Computed values

* hexagonal Sb$_{2}$Te (P$\bar{3}$m1): r2SCAN+D4 D$_{calc}$ 6.41 g cm⁻³, decomposition energy (negative if stable) 7 meV/atom, DOS at E$_{F}$ 0.05 per eV per atom